Formula; Space group; Functional; Width of the hyperbolic region [eV]; Average interband contribution to Im(ε) in the 800–2500 nm range
Ca₄Pd₃Rh; P4/mmm, #123; r2SCAN; 0.00; 36
Ir2CuGa2; P4/mbm; r2SCAN; 0.00; 34